- hexagonal Mn2SbPb (P-6m2), +2% biaxial (0001) strain at constant perpendicular cell length: PBE (remark: doubtful) strain energy 5.795 meV atom⁻¹
- tetragonal MnFe3N (P4/mmm): PW91 electronic DOS in a window of about ±0.2 eV centered on the Fermi energy 0.930 states/eV per atom, spin polarisation in the vicinity of the Fermi level -39.34 %, maximum spin magnetic moment on a single atom 2.967 Bohr magnetons
- trigonal Ga2CO (P3m1): optB88-vdW electronic DOS in a window of about ±0.2 eV centered on the Fermi energy 0.136 states/eV per atom
- CoCO3 (R-3c), +3% uniaxial strain along [0001]: PBE calculated bandgap energy 0.55 eV